Task: estimate the ωB97M-V/SMD//B3LYP-D4 result for the second transition state in the aqueous cleavage of the Hf-N bond of Hf(OH)3-NH2 (a cluster model of the oxidised surface of a nitride of Hf) by HF with H3O⁺ (3 further explicit waters, etchant at 1 mol/L, its parts already together, a path on which the metal first binds the new group; at this point: Hf-N breaks).
Answer: Hf-N WBO (bond to leaving group) 0.12